compound, case, functional, remark, result
CCHCH2CHCCHCHC/Pt(111) adsorption system, -, optB88-vdW//rev-vdW-DF2, the same calculation in rev-vdW-DF2 missed its lab check, formation energy (against CH4(g) and H2(g)) 7.98 eV
a-SiO2 functionalized with OH at 4.1 groups/nm², "Ti atom (in I2Ti; bonded to 2 I, and to 2 O of the surface) of the adsorbed product of the step O-H* + O-TiI3* → (O)2TiI2* + HI (earlier: TiI4 binds at O-H and loses I as HI), surface concentration Γ = 0.69 nm⁻²", HSE06 ΔSCF on r²SCAN+rVV10 geometries, "its lab check passed, but had no case like this; one small patch, and a learned potential made the glass; the surface is metastable, as it has a lower form; its calibration, in a metal, may not carry over; the product may have lower forms; less sure for a transition metal in a compound", "core-level Ti 2p3/2 binding energy (from the vacuum level of the adsorbate-free surface, calibrated to one measured line) 463.43 eV"